DFT results

DFT-r2SCAN gives Ti<sub>6</sub>P<sub>2</sub>O (space group #12) a mean net atomic charge of Ti from Bader analysis of 0.95 e, a mean net atomic charge of P from Bader analysis of -2.10 e and a mean net atomic charge of O from Bader analysis of -1.48 e.

DFT-r2SCAN gives Al<sub>2</sub>RuNi (space group #123) a distance between the nearest nickel and aluminum atoms of 2.53 Å and a distance between the nearest ruthenium and aluminum atoms of 2.53 Å.

DFT-r2SCAN gives LuHSe (space group #187) a mean net atomic charge of Lu from Bader analysis of 1.88 e, a mean net atomic charge of H from Bader analysis of -0.63 e and a mean net atomic charge of Se from Bader analysis of -1.25 e.

DFT-r2SCAN predicts that NiNb<sub>2</sub>P (space group #11) (remark: metallic, and in good metals electrons carry most of the heat) has a bulk modulus divided by modulus of rigidity of 1.91, a speed of longitudinal sound waves of 6.96 km/s, a v<sub>t</sub> of 3.87 km/s, an average sound velocity of 4.31 km/s, a Debye temperature θ<sub>D</sub> of 526 K and a κ<sub>ph</sub>,min of 1.4 W/m·K.

DFT-r2SCAN predicts that Ga<sub>6</sub>Pd (space group #63) has a real relative permittivity (n² − k²) at 633 nm of -26 and an optical dielectric constant (imaginary part, 633 nm) of 32.

r2SCAN+rVV10 gives Tl2Ag2USe4 (space group C2/m) a U-site μ<sub>spin</sub> magnitude (incl. SOC) of 1.85 μB.

DFT-r2SCAN gives AgZr<sub>4</sub> (space group #12) an elastic stiffness C11 of 149 GPa, an elastic stiffness C12 of 65.5 GPa, an elastic stiffness C13 of 72.3 GPa, an elastic stiffness C22 of 155 GPa, an elastic stiffness C23 of 82.4 GPa and an elastic stiffness C33 of 143 GPa.

DFT-r2SCAN predicts that Ga<sub>9</sub>Pt<sub>2</sub>Tm<sub>3</sub> (space group #71) has a Tm 5d PDOS at E<sub>F</sub> (states/eV/Tm atom) of 0.49, a Pt 5d PDOS at E<sub>F</sub> (states/eV/Pt atom) of 0.16, a Ga 4s PDOS at E<sub>F</sub> (states/eV/Ga atom) of 0.035 and a Ga 4p PDOS at E<sub>F</sub> (states/eV/Ga atom) of 0.16.

r2SCAN shifted to the HSE06 gap predicts that La<sub>2</sub>S<sub>3</sub>O<sub>12</sub> (space group #167) has a long-wavelength limit of the optical refractive index n<sub>∞</sub> of 1.49, an ε<sub>∞</sub> of 2.22, a RI at 589 nm of 1.50, a double refraction at long wavelengths of 0.004, a birefringence Δn at 589 nm of 0.004 and a ν<sub>d</sub> of 70.

r2SCAN+rVV10 gives NpCaNa<sub>2</sub>Te<sub>4</sub> (space group #10) a m*<sub>h</sub>,b of 0.69 mₑ, a hole mass 11° off [101] of 1.8 mₑ and a hole mass 10° off [10−1] of 3.2 mₑ.

r2SCAN+rVV10 gives C5H6OS (space group P21/c) a 3p orbital population per S atom (occupied states) of 3.8 and an occupied S 3p band center relative to the valence band maximum of -3.54 eV.

DFT-r2SCAN gives In<sub>2</sub>Rh<sub>3</sub>Mn (space group #65) a 5p orbital population per In atom (occupied states) of 2.1 and a barycentre of the filled part of the In 5p band referenced to the Fermi energy of -3.89 eV.

r2SCAN+rVV10 gives La<sub>2</sub>CaO<sub>2</sub> (space group #139) a visible transmittance T<sub>vis</sub> at a film thickness of 10 nm of 76 %, a bandwidth of hyperbolic dispersion of 0.00 eV and an interband ε<sub>2</sub> averaged over 800–2500 nm of 12.

DFT-r2SCAN gives CaNiAl2 (space group Cmcm) an ε<sub>2</sub> at 3 eV excluding the intraband (Drude) term of 12 and an ε<sub>2</sub> at 5 eV excluding the intraband (Drude) term of 5.3.

DFT-r2SCAN predicts that RhNa<sub>3</sub>Cl<sub>6</sub> (space group #163) has a G-modulus of 9.6 GPa, a Young's modulus of elasticity of 25.2 GPa, a lateral contraction ratio ν of 0.32, a crystallographic density D<sub>x</sub> of 2.66 g/cm^3, a bulk modulus −V(∂P/∂V) of 22.9 GPa and an elastic anisotropy index Aᵁ of 0.22.

DFT-r2SCAN gives U<sub>3</sub>MgK<sub>4</sub>N<sub>8</sub> (space group #166) an E<sub>f</sub> of -1.06 eV/atom.

r2SCAN+rVV10 gives monoclinic Eu(NO$_3$)$_3$ (space group No. 14) a G-modulus of 12.0 GPa, a Young's modulus of elasticity of 30.9 GPa, a lateral contraction ratio ν of 0.28, a crystallographic density D<sub>x</sub> of 3.38 g/cm^3, a bulk modulus −V(∂P/∂V) of 22.1 GPa and an elastic anisotropy index Aᵁ of 1.7.

r2SCAN+rVV10 predicts that C<sub>4</sub>H<sub>10</sub>N<sub>14</sub>O<sub>3</sub> (space group #2) has an E<sub>f</sub> of 0.04 eV/atom.

DFT-r2SCAN predicts that CaAg<sub>3</sub>Cs<sub>4</sub>F<sub>12</sub> (space group #229) has a distance between the nearest silver and fluorine atoms of 2.21 Å, a distance between the nearest calcium and fluorine atoms of 2.24 Å and a distance between the nearest cesium and fluorine atoms of 3.15 Å.

DFT-r2SCAN gives KSrB5O9 (space group P21/c) a valence-band separation E<sub>v1</sub> − E<sub>v2</sub> of 0.00 eV.

DFT-HSE06 gives C<sub>10</sub>H<sub>10</sub>Li<sub>2</sub>O<sub>8</sub>S<sub>2</sub> (space group #14) a calculated minimum direct band gap of 3.80 eV and a calculated E<sub>gap</sub> with SO coupling of 3.80 eV.

r2SCAN+U+rVV10 gives CsGeVI<sub>6</sub> (space group #5) a m<sub>e</sub>* along b of 6.0 mₑ and an electron effective mass along the a axis of 7.2 mₑ.

DFT-r2SCAN gives Zr3Ni2PdZn3 (space group P-62m) an ε<sub>2</sub> at 3 eV excluding the intraband (Drude) term of 17 and an ε<sub>2</sub> at 5 eV excluding the intraband (Drude) term of 7.9.

r2SCAN+rVV10 predicts that PuAgYS<sub>4</sub> (space group #74) has a m*<sub>h</sub>,b of 0.81 mₑ, a hole mass parallel to the c-axis of 3.7 mₑ and an a-axis hole mass m<sub>h</sub>,a of 7.5 mₑ.

r2SCAN+U shifted to the HSE06 gap predicts that Co<sub>3</sub>Ca<sub>5</sub>Si<sub>4</sub>O<sub>16</sub> (space group #2) has a direct optical absorption onset E<sub>onset</sub> at 1 μm⁻¹ of 5.26 eV, a calculated onset energy in excess of the band gap E<sub>g</sub> of 0.68 eV, a direct optical absorption onset E<sub>onset</sub> at 10 μm⁻¹ of 6.80 eV, a coefficient of direct absorption for 589 nm light of 0.00 per μm and an ideal solar cell efficiency η (thickness L = 0.5 μm, direct absorption) of 0.0 %.

DFT-r2SCAN predicts that SrRh4As3 (space group P4/mmm) has a bulk modulus K of 108 GPa.

DFT-r2SCAN gives Ga<sub>8</sub>Pd<sub>3</sub>Sr<sub>3</sub> (space group #71) a lightness in the CIE L*a*b* color space of 81, a CIE a* of -1, a b* value of 2 and a C* of 2.

r2SCAN+U predicts that PtCoLa<sub>2</sub>O<sub>6</sub> (space group #148) has a main component V<sub>zz</sub> of the EFG tensor at La of 13.0 ×10²¹ V/m², a La quadrupolar asymmetry parameter η<sub>Q</sub> of 0.00, a magnitude of e²qQ/h at the La site of 64.9 MHz, a highest NQR transition frequency for La of 13.9 MHz, a main component V<sub>zz</sub> of the EFG tensor at Co of 9.06 ×10²¹ V/m² and a Co quadrupolar asymmetry parameter η<sub>Q</sub> of 0.01.

r2SCAN shifted to the HSE06 gap predicts that NbGaO<sub>4</sub> (space group #30) has an index of refraction along a at a wavelength of 589 nm of 2.30, a n<sub>b</sub>(589 nm) of 2.30 and a RI at 589 nm (along c) of 2.13.

DFT-r2SCAN gives MoMg<sub>2</sub>B<sub>6</sub> (space group #191) a normalized volume derivative of the magnetic moment, (V/M)(dM/dV) of 3.79 and a bulk modulus −V(∂P/∂V) of 195 GPa.

DFT-r2SCAN gives CrMoB<sub>2</sub> (space group #109) a smallest boron–boron separation d<sub>min</sub> of 1.82 Å, a distance between the nearest chromium and boron atoms of 2.22 Å and a distance between the nearest molybdenum and boron atoms of 2.27 Å.

DFT-r2SCAN gives Ti<sub>3</sub>Zr<sub>3</sub>GeSi<sub>2</sub> (space group #189) a mean net atomic charge of Zr from Bader analysis of 1.18 e, a mean net atomic charge of Ti from Bader analysis of 0.96 e, a mean net atomic charge of Ge from Bader analysis of -2.21 e and a mean net atomic charge of Si from Bader analysis of -2.10 e.